Calculated properties

cobalt aluminide (CoAl) (Pm$\bar{3}$m, No. 221), under uniaxial strain perpendicular to (111), in-plane lattice parameters fixed
functional: DFT-r2SCAN
remark: run without spin, though a magnetic state lies lower at the highest stress
σ$_{true}$ (tension, ε = 18%): 34.9 GPa
σ$_{true}$ (tension, ε = 21%): 36.1 GPa
σ$_{true}$ (tension, ε = 24%): 36.8 GPa
σ$_{true}$ (tension, ε = 27%): 37.0 GPa
σ$_{true}$ (tension, ε = 30%): 36.9 GPa
σ$_{true}$ (tension, ε = 33%): 36.6 GPa

silver (Ag) (Fm$\bar{3}$m, No. 225), under uniaxial tension along [100], all other stress components relaxed
functional: DFT-r2SCAN
σ$_{true}$ (tension, ε = 1%): 0.43 GPa
σ$_{true}$ (tension, ε = 2.5%): 1.18 GPa
σ$_{true}$ (tension, ε = 5%): 2.60 GPa
σ$_{true}$ (tension, ε = 7.5%): 4.14 GPa
σ$_{true}$ (tension, ε = 10%): 5.66 GPa

AlN (P63mc), ordered alloy with Bi on 1 of 8 N sites, wurtzite structure, neutral Al8N7Bi cell of symmetry P3m1, in tension along [0001], other stresses relaxed
functional: RPBE
σ$_{true}$ (tension, ε = 1%): 2.81 GPa
σ$_{true}$ (tension, ε = 2.5%): 6.81 GPa
σ$_{true}$ (tension, ε = 5%): 12.6 GPa
σ$_{true}$ (tension, ε = 6.2%): 14.8 GPa
σ$_{true}$ (tension, ε = 7.5%): 16.5 GPa
σ$_{true}$ (tension, ε = 8.8%): 17.0 GPa

boron arsenide (BAs) (F$\bar{4}$3m, No. 216), stretched along [111] with all other stress components relaxed to a constant 2 GPa hydrostatic tension, stress and strain in excess of their hydrostatic values
functional: DFT-PBEsol
σ$_{true}$ (tension, ε = 1%): 3.14 GPa
σ$_{true}$ (tension, ε = 2.5%): 7.54 GPa
σ$_{true}$ (tension, ε = 5%): 14.1 GPa
σ$_{true}$ (tension, ε = 7.5%): 19.4 GPa
σ$_{true}$ (tension, ε = 10%): 23.5 GPa
σ$_{true}$ (tension, ε = 12.5%): 26.1 GPa

pentamolybdenum trisilicide (Mo$_{5}$Si$_{3}$) (I4/mcm, No. 140), W$_{5}$Si$_{3}$-type phase, stretched in the [110] direction under uniaxial stress conditions
functional: DFT-PBEsol
remark: past the first instability in r2SCAN
σ$_{true}$ (tension, ε = 12.5%): 26.7 GPa
σ$_{true}$ (tension, ε = 15%): 28.3 GPa
σ$_{true}$ (tension, ε = 17.5%): 28.9 GPa
σ$_{true}$ (tension, ε = 20%): 29.0 GPa
σ$_{true}$ (tension, ε = 22.5%): 28.8 GPa
σ$_{true}$ (tension, ε = 25%): 28.6 GPa

titanium dioxide (TiO$_{2}$) (I4$_{1}$/amd, No. 141), anatase, pulled along [001] with all other stresses relaxed to zero
functional: DFT-r2SCAN
remark: past the first instability in r2SCAN
σ$_{true}$ (tension, ε = 17.5%): 16.6 GPa
σ$_{true}$ (tension, ε = 20%): 17.6 GPa
σ$_{true}$ (tension, ε = 22.5%): 17.8 GPa
σ$_{true}$ (tension, ε = 25%): 17.3 GPa

silicon nitride (Si$_{3}$N$_{4}$) (P31c, No. 159), α-Si$_{3}$N$_{4}$-type, uniaxial-stress tension in the [10$\bar{1}$0] direction, remaining stresses relaxed
functional: DFT-r2SCAN
σ$_{true}$ (tension, ε = 15%): 51.2 GPa
σ$_{true}$ (tension, ε = 17.5%): 55.0 GPa
σ$_{true}$ (tension, ε = 18.8%): 54.4 GPa

IrAl$_{3}$ (P6$_{3}$/mmc, No. 194), Na$_{3}$As-type phase, stretched in the [10$\bar{1}$0] direction under uniaxial stress conditions
functional: DFT-PBEsol
remark: past the peak, where the crystal may have given way
σ$_{true}$ (tension, ε = 12.2%): 6.77 GPa

zirconium nitride (ZrN) (Fm$\bar{3}$m, No. 225), under uniaxial tension along [110], all other stress components relaxed
functional: DFT-PBEsol
remark: past the first instability in r2SCAN
σ$_{true}$ (tension, ε = 22.5%): 46.5 GPa
σ$_{true}$ (tension, ε = 25%): 47.2 GPa
σ$_{true}$ (tension, ε = 27.5%): 48.0 GPa
σ$_{true}$ (tension, ε = 30%): 48.8 GPa
σ$_{true}$ (tension, ε = 32.5%): 49.3 GPa
σ$_{true}$ (tension, ε = 35%): 49.4 GPa

gallium oxide (Ga$_{2}$O$_{3}$) (R$\bar{3}$c, No. 167), corundum-type, [10$\bar{1}$0] tensile loading, remaining stresses kept at zero
functional: DFT-r2SCAN
σ$_{true}$ (tension, ε = 1%): 2.89 GPa
σ$_{true}$ (tension, ε = 2.5%): 6.94 GPa
σ$_{true}$ (tension, ε = 5%): 12.4 GPa
σ$_{true}$ (tension, ε = 7.5%): 16.0 GPa
σ$_{true}$ (tension, ε = 8.8%): 16.8 GPa
σ$_{true}$ (tension, ε = 10%): 16.9 GPa

indium oxide (In$_{2}$O$_{3}$) (Ia$\bar{3}$, No. 206), bixbyite (Ia-3), pulled along [110], other stress components allowed to relax
functional: DFT-r2SCAN
σ$_{true}$ (tension, ε = 15%): 16.6 GPa
σ$_{true}$ (tension, ε = 16.2%): 16.5 GPa
σ$_{true}$ (tension, ε = 17.5%): 15.4 GPa

SiC (P63mc), 6H polytype, in tension along [2-1-10], other stresses relaxed
functional: RPBE
σ$_{true}$ (tension, ε = 30%): 52.5 GPa
σ$_{true}$ (tension, ε = 32.5%): 52.2 GPa
σ$_{true}$ (tension, ε = 35%): 51.5 GPa
σ$_{true}$ (tension, ε = 37.5%): 50.4 GPa